* InSbO₄(110) surface (P4̄2₁m): band alignment in G0W0 (on r2SCAN's bands) IP (G0W0) 9.34 eV, one-shot GW electron affinity at the most stable facet 6.26 eV
* LiMgCl3 (P-31m), (0001) surface: band alignment in G0W0 (on r2SCAN's bands) IP (G0W0) 8.41 eV, one-shot GW electron affinity at the most stable facet -0.21 eV